Simulation summary

r2SCAN ΔSCF on r2SCAN+rVV10 geometries run on bare AlN(10-10), surface N atom (bonded to 4 Al; 0.1 Å below the adsorbate-free surface's top heavy atom; one of 2 alike) beside reacted hexafluorobutadiene (split into 3 × F (on Al) and C4F3 (on Al and N)), coverage 1.08 per nm² (remark: its lab check passed, but had no case like this; other products may be lower) finished: BE(N 1s) relative to E_vac of the surface prior to adsorption (single-line experimental calibration) = 400.75 eV, N 1s chemical shift referenced to the substrate's own N 1s line = -0.36 eV, N 1s initial-state shift vs. the substrate line = -0.67 eV, final-state term of ΔEB(N 1s) relative to the substrate peak = 0.31 eV